Relaxed structures from a DFT study of O on P's site at the P core of the perfect 60° dislocation in InP (F-43m)

They can include metastable forms and reference structures, such as a clean host or a free molecule. Learned potentials proposed many of the starting structures, and made any amorphous part.

The defect in the dipole's cell (In288OP287, net moment 0.8 μB), relaxed in r2SCAN:
576
Lattice="19.6787 -20.5315 -0.9592 23.5939 20.5315 0.4259 0 0 16.707" pbc="T T T"
P 23.929 -3.855 -0.064
In 19.039 -2.985 -0.067
In 26.343 -2.997 -0.06
P 16.693 -3.896 0.045
P 21.716 -7.265 0.121
P 29.094 -7.199 0.133
In 24.122 -6.416 0.088
P 31.578 -3.574 0.089
P 21.511 -17.539 0.21
In 23.968 -16.663 0.203
P 24.138 -14.098 0.222
In 26.587 -13.271 0.227
P 26.646 -10.683 0.189
In 21.783 -9.825 0.198
In 29.082 -9.813 0.213
In 16.916 -6.432 0.205
In 31.521 -6.231 0.189
In 16.807 -16.687 0.27
P 16.952 -14.132 0.337
In 19.348 -13.248 0.262
P 19.382 -10.692 0.26
P 11.402 -0.735 0.282
In 14.633 -9.857 0.397
P 14.558 -7.329 0.406
In 34.205 -2.896 0.408
P 12.244 -10.694 0.538
In 11.916 -3.2 0.463
In 9.846 -6.353 0.634
P 42.136 -0.47 0.584
In 37.468 0.439 0.616
O 9.851 -4.13 0.7
P 34.998 -0.414 0.694
P 7.477 -7.244 0.761
P 37.998 2.962 0.77
In 5.337 -2.937 0.933
In 33.449 4.068 0.941
In 35.855 7.317 0.891
P 33.442 6.577 1.001
P 6.011 -0.452 1.142
In 1.31 0.463 1.107
P 31.092 3.186 1.069
In 31.064 10.748 1.104
In 8.525 0.39 1.169
P 9.208 2.884 1.19
In 28.678 7.382 1.174
P 28.662 9.915 1.205
In 11.797 3.594 1.285
P 11.774 6.239 1.255
P 26.33 6.436 1.3
In 14.19 7.196 1.318
P 14.211 9.813 1.254
P 21.488 9.805 1.339
In 16.647 10.664 1.321
In 23.885 10.685 1.304
P 16.73 13.25 1.324
P 23.953 13.243 1.344
In 26.344 14.145 1.297
P 16.858 2.937 1.444
In 26.454 3.886 1.353
P 19.116 6.377 1.379
In 21.519 7.242 1.366
In 19.176 14.089 1.364
P 19.41 16.652 1.433
P 26.54 16.695 1.393
In 21.869 17.541 1.436
P 14.922 -0.565 1.476
P 24.115 2.96 1.465
In 19.264 3.812 1.47
In 17.269 0.389 1.631
P 22.163 -0.468 1.718
P 29.322 -0.424 1.71
In 24.528 0.424 1.706
P 20.272 -3.858 2.038
In 22.657 -2.996 1.998
In 31.421 0.858 2.021
P 27.678 -3.81 2.064
In 15.421 -3.025 2.079
In 30.122 -2.903 2.115
P 25.378 -7.254 2.188
In 20.493 -6.409 2.203
In 27.801 -6.388 2.205
In 20.352 -16.666 2.306
P 20.524 -14.108 2.346
In 22.943 -13.241 2.313
P 22.994 -10.675 2.289
P 30.281 -10.735 2.315
In 25.419 -9.83 2.271
P 18.113 -7.284 2.295
P 32.735 -7.17 2.301
P 17.933 -17.576 2.35
In 15.809 -13.242 2.436
In 18.196 -9.831 2.354
P 15.812 -10.703 2.475
In 13.377 -6.517 2.517
In 35.207 -6.393 2.45
P 13.124 -4.003 2.511
P 35.399 -3.813 2.503
In 11.026 -9.843 2.606
In 37.916 -2.997 2.568
P 10.983 -7.31 2.673
In 8.91 -3.265 2.687
P 38.562 -0.485 2.697
In 41.014 0.426 2.68
In 34.048 0.682 2.824
In 6.289 -6.448 2.869
P 6.477 -3.922 2.929
In 36.947 3.928 2.871
P 34.556 3.166 3.007
P 37.01 6.458 2.962
In 32.261 7.385 3.102
P 9.561 -0.808 3.203
P 2.439 -0.43 3.193
In 4.902 0.463 3.232
P 5.472 2.987 3.249
In 29.917 4.054 3.167
P 29.872 6.564 3.247
P 32.219 9.902 3.178
In 7.987 3.78 3.28
P 8.107 6.366 3.28
In 10.572 7.175 3.331
In 13.009 10.736 3.328
In 27.453 10.722 3.303
In 13.579 0.259 3.446
P 13.146 2.833 3.394
P 27.648 3.011 3.446
P 15.456 6.361 3.423
In 25.117 7.277 3.391
P 17.866 9.804 3.416
P 25.077 9.827 3.383
In 20.285 10.662 3.428
P 27.491 13.26 3.367
In 22.784 14.109 3.441
In 15.562 3.776 3.501
In 22.897 3.833 3.541
P 22.739 6.389 3.456
In 17.878 7.228 3.458
P 20.368 13.228 3.45
P 23.019 16.665 3.52
In 25.436 17.586 3.5
P 20.518 2.957 3.577
P 18.539 -0.466 3.763
P 25.76 -0.476 3.828
In 20.915 0.413 3.773
In 28.078 0.497 3.759
P 23.927 -3.856 4.11
In 19.014 -2.987 4.092
In 26.341 -2.997 4.116
P 16.657 -3.889 4.187
P 21.714 -7.264 4.298
P 29.094 -7.199 4.311
In 24.121 -6.417 4.265
P 31.578 -3.574 4.266
P 21.512 -17.539 4.389
In 16.806 -16.686 4.448
In 23.971 -16.667 4.382
P 24.139 -14.1 4.401
In 26.589 -13.272 4.406
In 19.347 -13.249 4.44
P 19.382 -10.692 4.438
P 26.647 -10.684 4.367
In 21.783 -9.825 4.376
In 29.083 -9.813 4.391
In 16.909 -6.423 4.378
In 31.522 -6.231 4.366
P 11.42 -0.642 4.375
P 16.95 -14.132 4.515
In 14.623 -9.86 4.573
P 14.556 -7.331 4.593
In 34.207 -2.896 4.585
P 12.224 -10.67 4.681
In 12.048 -3.092 4.663
In 9.828 -6.617 4.833
P 42.138 -0.469 4.763
In 37.47 0.438 4.793
P 7.414 -7.335 4.941
P 9.779 -4.131 4.89
P 35 -0.415 4.87
P 37.998 2.961 4.946
In 5.44 -2.942 5.058
In 33.448 4.072 5.115
In 35.848 7.336 5.052
P 31.091 3.187 5.243
P 33.44 6.58 5.175
P 6.064 -0.456 5.302
In 8.61 0.321 5.299
In 1.314 0.462 5.287
In 31.013 10.683 5.287
P 9.224 2.852 5.351
P 11.778 6.243 5.431
In 28.66 7.348 5.351
P 14.213 9.818 5.431
P 28.619 9.872 5.383
In 11.797 3.598 5.456
In 26.447 3.872 5.53
P 26.312 6.417 5.477
In 14.192 7.202 5.495
In 21.523 7.246 5.542
P 21.493 9.809 5.514
In 16.649 10.668 5.499
In 23.891 10.689 5.479
P 23.964 13.246 5.517
P 16.732 13.253 5.502
In 19.178 14.091 5.543
In 26.357 14.15 5.47
P 26.61 16.696 5.544
P 16.862 2.95 5.621
P 24.108 2.951 5.642
In 19.269 3.819 5.647
P 19.12 6.384 5.555
P 19.412 16.655 5.613
In 21.87 17.541 5.618
P 14.925 -0.557 5.654
In 17.268 0.402 5.811
P 22.16 -0.472 5.896
P 29.32 -0.424 5.885
In 24.525 0.417 5.883
P 20.258 -3.857 6.202
P 27.676 -3.811 6.24
In 22.647 -3.001 6.168
In 31.421 0.858 6.192
In 15.497 -3.008 6.285
In 30.12 -2.903 6.292
In 25.419 -9.832 6.449
P 25.377 -7.256 6.365
In 20.488 -6.407 6.378
In 27.8 -6.39 6.382
P 17.932 -17.576 6.528
In 20.353 -16.668 6.484
P 20.524 -14.109 6.524
In 22.943 -13.243 6.491
P 22.994 -10.677 6.466
P 30.282 -10.735 6.492
In 18.189 -9.827 6.527
P 18.107 -7.279 6.468
P 32.736 -7.168 6.479
In 15.804 -13.24 6.612
In 35.208 -6.391 6.628
P 15.806 -10.702 6.65
In 13.363 -6.487 6.691
P 13.219 -3.967 6.71
P 35.401 -3.811 6.682
In 37.92 -2.995 6.748
In 11.048 -9.911 6.813
P 11.017 -7.403 6.894
P 38.561 -0.483 6.877
In 41.014 0.426 6.858
In 6.286 -6.45 7.048
In 34.046 0.683 6.998
In 36.943 3.936 7.042
In 8.782 -3.187 7.063
P 37.002 6.467 7.126
P 6.385 -3.918 7.164
P 34.555 3.167 7.181
In 29.914 4.043 7.346
In 32.257 7.371 7.282
P 2.462 -0.436 7.362
In 4.934 0.445 7.393
P 5.482 2.976 7.422
In 7.998 3.763 7.439
P 29.867 6.552 7.425
P 32.219 9.884 7.354
P 9.532 -0.751 7.452
P 8.112 6.354 7.452
In 10.573 7.175 7.507
In 13.009 10.738 7.505
In 27.444 10.719 7.484
P 27.485 13.256 7.547
In 13.569 0.259 7.623
P 13.144 2.834 7.569
P 27.644 3.004 7.624
P 15.457 6.363 7.6
P 22.736 6.388 7.634
In 17.879 7.229 7.635
In 25.114 7.274 7.569
P 17.868 9.806 7.592
P 25.069 9.824 7.563
In 20.288 10.663 7.604
P 20.374 13.23 7.625
In 22.792 14.11 7.614
In 15.559 3.777 7.678
In 22.897 3.833 7.718
P 23.047 16.665 7.685
In 25.477 17.579 7.65
P 20.518 2.959 7.754
P 18.542 -0.465 7.94
In 28.076 0.491 7.936
P 25.758 -0.48 8.006
In 20.916 0.417 7.951
P 23.921 -3.857 8.284
In 19.049 -2.982 8.283
In 26.336 -3.001 8.291
In 24.119 -6.417 8.439
P 16.704 -3.886 8.392
P 31.577 -3.575 8.442
P 26.649 -10.694 8.542
P 21.711 -7.263 8.472
P 29.094 -7.201 8.487
In 31.521 -6.232 8.543
P 21.518 -17.547 8.563
In 16.802 -16.684 8.624
In 23.977 -16.676 8.554
P 24.142 -14.108 8.575
In 26.593 -13.285 8.58
In 19.343 -13.246 8.615
P 19.377 -10.689 8.612
In 21.778 -9.824 8.55
In 29.082 -9.817 8.568
In 16.911 -6.423 8.559
P 11.425 -0.643 8.586
P 16.946 -14.13 8.691
In 14.624 -9.853 8.751
P 14.554 -7.323 8.763
In 12.058 -3.091 8.821
In 34.204 -2.894 8.762
P 12.242 -10.71 8.887
P 42.148 -0.471 8.936
In 9.824 -6.618 8.999
P 34.996 -0.411 9.047
In 37.465 0.447 8.969
P 7.413 -7.34 9.117
P 37.991 2.972 9.122
P 9.797 -4.132 9.15
In 35.857 7.304 9.243
In 5.376 -2.942 9.282
In 33.447 4.063 9.293
P 31.09 3.177 9.421
P 33.441 6.57 9.354
P 6.052 -0.46 9.494
In 8.582 0.369 9.515
In 1.327 0.452 9.456
P 9.219 2.88 9.545
In 28.658 7.345 9.527
In 31.015 10.676 9.459
In 11.799 3.598 9.634
P 11.778 6.244 9.609
P 14.214 9.818 9.608
P 28.619 9.869 9.559
In 26.351 14.145 9.649
In 26.446 3.87 9.707
P 19.118 6.382 9.733
P 26.311 6.415 9.654
In 14.192 7.202 9.672
In 21.521 7.244 9.72
P 21.489 9.806 9.693
In 16.65 10.668 9.676
In 23.885 10.686 9.658
P 23.958 13.243 9.697
P 16.735 13.253 9.678
In 19.182 14.092 9.717
P 26.566 16.692 9.746
P 14.923 -0.563 9.831
P 16.859 2.947 9.798
P 24.106 2.95 9.819
In 19.266 3.817 9.824
P 19.429 16.654 9.786
In 21.896 17.537 9.788
In 17.266 0.399 9.986
P 22.158 -0.473 10.074
P 29.319 -0.428 10.063
In 24.524 0.417 10.061
P 20.27 -3.857 10.395
P 27.674 -3.813 10.415
In 22.656 -3 10.352
In 31.42 0.851 10.375
P 25.376 -7.257 10.539
In 15.501 -3.011 10.468
In 30.119 -2.906 10.467
P 22.993 -10.677 10.638
In 25.418 -9.833 10.62
P 18.111 -7.281 10.646
In 20.491 -6.408 10.556
In 27.799 -6.391 10.557
P 17.933 -17.576 10.7
In 20.353 -16.668 10.653
P 20.523 -14.109 10.695
In 22.942 -13.243 10.661
P 30.282 -10.739 10.67
In 18.19 -9.828 10.706
P 32.736 -7.17 10.655
In 15.804 -13.24 10.79
P 15.807 -10.702 10.827
In 35.208 -6.392 10.803
In 13.366 -6.487 10.864
P 13.22 -3.967 10.884
P 35.403 -3.812 10.854
In 37.922 -2.995 10.915
In 11.05 -9.913 10.995
P 38.563 -0.482 11.046
In 41.017 0.426 11.028
P 11.018 -7.404 11.065
In 6.288 -6.454 11.223
In 34.047 0.683 11.18
In 36.944 3.932 11.23
In 8.783 -3.186 11.297
P 37.004 6.462 11.326
P 6.387 -3.921 11.359
P 34.553 3.167 11.363
P 2.454 -0.436 11.547
In 29.916 4.041 11.522
In 32.258 7.369 11.458
P 32.22 9.881 11.529
P 9.532 -0.749 11.643
In 4.922 0.445 11.578
P 5.478 2.974 11.604
In 7.994 3.76 11.639
P 8.111 6.351 11.638
P 29.868 6.55 11.601
P 13.139 2.83 11.748
In 10.573 7.169 11.687
In 25.113 7.272 11.747
P 25.069 9.822 11.74
In 13.009 10.735 11.683
In 27.444 10.717 11.66
P 27.486 13.255 11.725
In 13.557 0.253 11.792
P 27.645 3.004 11.8
P 15.454 6.359 11.778
P 22.735 6.386 11.812
In 17.876 7.226 11.813
P 17.866 9.803 11.77
In 20.286 10.661 11.783
P 20.372 13.228 11.804
In 22.789 14.108 11.794
P 20.515 2.956 11.932
In 15.555 3.773 11.855
In 22.895 3.83 11.896
P 23.043 16.664 11.877
In 25.472 17.577 11.862
P 18.535 -0.469 12.119
In 20.911 0.413 12.128
In 28.077 0.491 12.114
P 25.759 -0.48 12.183
P 23.927 -3.858 12.464
In 19.038 -2.985 12.467
In 26.341 -3.001 12.47
In 24.121 -6.419 12.616
P 16.691 -3.888 12.586
P 31.577 -3.575 12.618
P 21.512 -17.539 12.738
In 23.97 -16.667 12.729
P 26.646 -10.684 12.718
In 21.782 -9.826 12.726
In 29.082 -9.815 12.743
P 21.714 -7.265 12.65
P 29.093 -7.2 12.664
In 16.916 -6.423 12.736
In 31.521 -6.232 12.719
In 16.806 -16.686 12.799
P 24.138 -14.1 12.75
In 26.587 -13.272 12.754
In 19.346 -13.249 12.79
P 19.381 -10.693 12.788
P 11.424 -0.641 12.782
P 16.95 -14.132 12.866
In 14.625 -9.858 12.928
P 14.561 -7.329 12.932
In 34.207 -2.897 12.935
In 12.063 -3.092 12.991
P 12.232 -10.68 13.088
P 42.138 -0.47 13.112
In 37.47 0.437 13.144
In 9.834 -6.62 13.167
P 35.001 -0.416 13.224
P 7.419 -7.339 13.292
P 37.998 2.961 13.3
P 9.807 -4.137 13.388
In 35.851 7.329 13.432
In 5.43 -2.954 13.498
In 33.448 4.071 13.474
P 33.441 6.579 13.535
In 1.313 0.462 13.631
P 31.09 3.189 13.602
In 31.017 10.678 13.63
P 6.039 -0.461 13.683
In 8.569 0.322 13.72
P 9.213 2.842 13.739
In 28.661 7.346 13.702
P 28.621 9.87 13.735
In 11.79 3.578 13.819
P 11.775 6.229 13.788
P 26.313 6.416 13.831
P 14.211 9.812 13.786
In 23.888 10.686 13.836
In 26.351 14.147 13.825
In 26.448 3.871 13.884
P 19.115 6.377 13.91
In 14.188 7.193 13.851
In 21.519 7.242 13.898
P 21.49 9.805 13.87
In 16.646 10.664 13.853
P 16.73 13.25 13.855
P 23.959 13.244 13.875
In 19.176 14.09 13.894
P 26.602 16.692 13.945
P 14.904 -0.574 14.013
P 16.853 2.937 13.975
P 24.108 2.95 13.996
In 19.26 3.811 14.002
P 19.412 16.654 13.961
In 21.87 17.54 13.963
P 22.161 -0.474 14.249
P 29.322 -0.423 14.24
In 17.251 0.387 14.165
In 24.526 0.417 14.237
In 22.658 -3 14.529
In 31.421 0.859 14.547
P 20.273 -3.86 14.572
P 27.677 -3.81 14.594
In 30.122 -2.902 14.645
P 25.377 -7.254 14.717
In 20.493 -6.41 14.734
In 27.801 -6.389 14.735
In 15.473 -3.015 14.663
In 20.352 -16.666 14.833
In 22.942 -13.241 14.84
P 22.994 -10.675 14.817
P 30.281 -10.737 14.845
In 25.418 -9.83 14.799
P 18.114 -7.285 14.823
P 32.734 -7.171 14.832
P 17.933 -17.576 14.879
P 20.524 -14.108 14.874
In 18.195 -9.832 14.882
In 15.808 -13.242 14.967
P 15.812 -10.704 15.003
In 13.38 -6.498 15.029
In 35.206 -6.393 14.98
P 35.398 -3.813 15.033
P 13.177 -3.987 15.076
In 37.915 -2.997 15.095
In 11.038 -9.856 15.198
P 38.562 -0.486 15.227
In 41.014 0.426 15.207
P 11.005 -7.328 15.277
In 6.276 -6.473 15.394
In 34.047 0.681 15.353
In 36.947 3.927 15.402
P 34.556 3.165 15.538
P 37.01 6.456 15.496
P 6.441 -3.948 15.591
In 8.855 -3.277 15.594
In 32.262 7.385 15.639
P 2.437 -0.431 15.72
In 29.916 4.054 15.703
P 32.224 9.902 15.708
In 4.898 0.464 15.753
P 5.471 2.987 15.778
In 7.984 3.782 15.802
P 8.106 6.366 15.808
P 29.873 6.564 15.78
In 27.449 10.714 15.838
P 9.501 -0.82 15.872
P 13.123 2.789 15.932
In 10.571 7.173 15.859
In 25.116 7.273 15.924
P 17.862 9.795 15.946
P 25.072 9.823 15.918
In 13.008 10.735 15.858
P 27.478 13.251 15.904
In 13.536 0.204 15.992
P 27.648 3.011 15.979
In 15.543 3.749 16.034
P 15.447 6.341 15.954
P 22.738 6.387 15.988
In 17.869 7.216 15.989
In 20.281 10.657 15.959
P 20.367 13.225 15.979
In 22.782 14.107 15.969
P 23.019 16.664 16.045
In 25.437 17.585 16.017
P 20.517 2.956 16.107
In 22.897 3.832 16.072
P 18.541 -0.47 16.29
In 20.915 0.413 16.302
In 28.079 0.497 16.291
P 25.762 -0.476 16.36
